zinc-blende CdS (space group F-43m)
functional: HISS
theoretical electronic band gap: 2.57 eV
measured: band gap 2.5 eV (β, zincblende)

Sn2Sc2Se5 (space group P-3m1, no. 164)
functional: r2SCAN+rVV10
volume: 25.6 Å3/atom

CsBr2 (space group C2/m, no. 12)
functional: PET-MAD-S 1.6 (machine-learned potential)
volume: 45.0 Å3/atom

CaHN (space group Pnma), on the lattice of SrHN
functional: DFT-PBEsol
theoretical electronic band gap: 1.80 eV